Simulation summary

crystal	symmetry	case	functional	remark	result
Pb₂CdSnTe₄	R3̄m, no. 166	-	SevenNet-l3i5 (machine-learned potential)	-	shear modulus (VRH average) 16.25 GPa; isotropic Young's modulus in the Voigt–Reuss–Hill (VRH) scheme 42.98 GPa; C11 60.44 GPa; C12 30.08 GPa; C13 31.02 GPa; C33 57.43 GPa
ScZn₃AlO₆	R3m, no. 160	at p = 1.5 GPa	AM05	-	computed smallest direct gap 2.147 eV
ZnAl₂HfN₄	Pm, no. 6	-	MACE-MPA-0+D3(BJ) (machine-learned potential)	-	incompressibility 173 GPa
NaGaP	C2/m, no. 12	-	PET-OMat-S (machine-learned potential)	without LO-TO splitting	highest Γ-point phonon frequency 307 1/cm
CdNi4Ga3	R-3m	-	MACE-MPA-0 (machine-learned potential)	without LO-TO splitting	highest Γ-point phonon frequency 231 1/cm
Ti₃W₅	Im3̄m, no. 229	-	HSE06	-	ΔHf 0.10 eV per atom
CoSn	P2₁/c, no. 14	at the lattice parameters of IrSn	HSE06	doubtful: the average over energy may be far from the value at the Fermi level itself, and can even change the other way	D(E) averaged from about 0.4 eV below to about 0.4 eV above EF 0.297 states/eV per atom
Pd₃CoPtNi₅	Pm, no. 6	at the lattice parameters of Fe₃CoPtNi₅	BEEF-vdW	-	magnetization M 0.60 μB/atom
Na₂AlH₅	P4/mmm, no. 123	-	HSE06+BSE	-	Eb (lowest direct exciton) 0.721 eV
CrIrPd₆	P4/mmm, no. 123	-	PBEsol	doubtful	magnetization M 0.23 μB/atom
CsIn₄I₅	R3̄m, no. 166	-	LAK	-	hole eff. mass (directional harmonic avg.) 0.605 m₀
In₂Al₃As₄P	I4̄m2, no. 119	-	vdW-DF-cx	-	computed smallest direct gap 1.053 eV